Task: estimate the r2SCAN result for Al3Ti3Si2C4 (P-3m1).
Answer: lattice constant a 3.060 Å, c lattice constant 17.64 Å, crystal density 3.817 g/cc and mean nearest-neighbour distance 2.181 Å

Q: What does r2SCAN give for SrRuO3 (I4/mcm) (+0.5% biaxial strain in the (110) plane)?
A: The lattice constant a is 5.520 Å, the c lattice constant is 8.016 Å, the crystal density is 6.436 g/cc, the mean nearest-neighbour distance is 2.102 Å, the minimum distance from O to its nearest neighbors is 1.976 Å and the longest O bond length in the first coordination shell is 2.004 Å.
As measured, unstrained SrRuO3 (orthorhombic perovskite, Pnma) has a density of 6518 kg/m³, or 6.518 g/cm³.